Calculated properties

compound, case, functional, remark, "Ir 4f7/2 binding energy (referenced to the Fermi level, calibrated to one measured line) [eV]", E_B(Ir 4f7/2) − E_B(substrate Ir 4f7/2) [eV]
"p(2×2)-O/Ir(111) (0.25 ML, fcc hollow)", "surface Ir atom (bonded to H and 9 Ir; 1.2 Å below the adsorbate-free surface's top heavy atom) beside the adsorbed product of the step Pt(MeCp)Me3 → C9H15Pt* + H* (Pt(MeCp)Me3 dissociates at a C-H bond of the ring's methyl), coverage 0.98 per nm²", RPBE ΔSCF on r²SCAN+rVV10 geometries, "its lab check passed, but had no case like this; the product may have lower forms", 60.44, -0.37